Calculated properties

1. a-Ge–Te (28 at.% Ge and 72 at.% Te): r²SCAN+rVV10 (remark: a learned potential made the glass; this method failed its lab check; its conductivities tend to be low) kAF (T = 100 K) 0.126 W m⁻¹ K⁻¹, kAF (T = 150 K) 0.130 W m⁻¹ K⁻¹, kAF (T = 200 K) 0.132 W m⁻¹ K⁻¹, kAF (T = 250 K) 0.132 W m⁻¹ K⁻¹, kAF (T = 400 K) 0.133 W m⁻¹ K⁻¹, kAF (T = 500 K) 0.134 W m⁻¹ K⁻¹
2. a-Hf-Si-O-N (cation ratio Hf:Si = 85:15, N/(N+O) = 0.22): r²SCAN+rVV10 (remark: a learned potential made the glass; this method failed its lab check; its conductivities tend to be low) kAF (T = 100 K) 0.374 W m⁻¹ K⁻¹, kAF (T = 150 K) 0.514 W m⁻¹ K⁻¹, kAF (T = 200 K) 0.622 W m⁻¹ K⁻¹, kAF (T = 250 K) 0.703 W m⁻¹ K⁻¹, kAF (T = 400 K) 0.839 W m⁻¹ K⁻¹, kAF (T = 500 K) 0.883 W m⁻¹ K⁻¹
3. amorphous As17Sb13Se70: r²SCAN+rVV10 (remark: a learned potential made the glass; this method failed its lab check; its conductivities tend to be low) kAF (T = 600 K) 0.149 W m⁻¹ K⁻¹
4. a-Ta0.74Ge0.17Ti0.09Ox: r²SCAN+rVV10 (remark: a learned potential made the glass; this method failed its lab check; its conductivities tend to be low) kAF (T = 100 K) 0.356 W m⁻¹ K⁻¹, kAF (T = 150 K) 0.473 W m⁻¹ K⁻¹, kAF (T = 200 K) 0.555 W m⁻¹ K⁻¹, kAF (T = 250 K) 0.614 W m⁻¹ K⁻¹, kAF (T = 400 K) 0.719 W m⁻¹ K⁻¹, kAF (T = 500 K) 0.754 W m⁻¹ K⁻¹
5. a-Ge–Se–S (25 at.% Ge, 46 at.% Se and 29 at.% S): r²SCAN+rVV10 (remark: a learned potential made the glass; this method failed its lab check; its conductivities tend to be low) kAF (T = 100 K) 0.122 W m⁻¹ K⁻¹, kAF (T = 150 K) 0.131 W m⁻¹ K⁻¹, kAF (T = 200 K) 0.136 W m⁻¹ K⁻¹, kAF (T = 250 K) 0.138 W m⁻¹ K⁻¹, kAF (T = 400 K) 0.141 W m⁻¹ K⁻¹, kAF (T = 500 K) 0.141 W m⁻¹ K⁻¹
6. amorphous tantalum niobium oxide (Nb/(Ta+Nb) = 0.44): r²SCAN+rVV10 (remark: a learned potential made the glass; this method failed its lab check; its conductivities tend to be low) kAF (T = 100 K) 0.360 W m⁻¹ K⁻¹, kAF (T = 150 K) 0.486 W m⁻¹ K⁻¹, kAF (T = 200 K) 0.574 W m⁻¹ K⁻¹, kAF (T = 250 K) 0.637 W m⁻¹ K⁻¹, kAF (T = 400 K) 0.745 W m⁻¹ K⁻¹, kAF (T = 500 K) 0.781 W m⁻¹ K⁻¹
7. amorphous Si90Mg10 oxynitride with 16% N: r²SCAN+rVV10 (remark: a learned potential made the glass; this method failed its lab check; its conductivities tend to be low) kAF (T = 100 K) 0.481 W m⁻¹ K⁻¹, kAF (T = 150 K) 0.699 W m⁻¹ K⁻¹, kAF (T = 200 K) 0.854 W m⁻¹ K⁻¹, kAF (T = 250 K) 0.967 W m⁻¹ K⁻¹, kAF (T = 400 K) 1.17 W m⁻¹ K⁻¹, kAF (T = 500 K) 1.24 W m⁻¹ K⁻¹
8. a-Ge–Te–Se (8 at.% Ge, 40 at.% Te and 52 at.% Se): r²SCAN+rVV10 (remark: a learned potential made the glass; this method failed its lab check; its conductivities tend to be low) kAF (T = 600 K) 0.134 W m⁻¹ K⁻¹